When orthorhombic MoSeO4 [Cmmm, orthorhombic] is calculated with PBEsol (remark: not the ground state), the formation enthalpy is -1.2 eV atom⁻¹. We ran SevenNet-l3i5 (machine-learned potential) on ScAlO3 [R3c] and found that its formation enthalpy is -3.2 eV atom⁻¹.